Simulation summary

Compound & Case & Method & Minimum intra-cluster Nb-Nb bond length [Å] & d$_{min}$ to surface O [Å] & net Bader charge of the cluster [e] & m$_s$ of the cluster (Hirshfeld, net) [Bohr magnetons] & Binding energy of the cluster to the surface, relative to the free cluster in the same frozen geometry (positive if bound) [eV] \\
\hline
a 4-atom Nb cluster on bare MgO(100) & lowest heaped or upright form & r2SCAN+rVV10 & 2.35 & 2.12 & -0.05 & 1.9 & 3.09 \\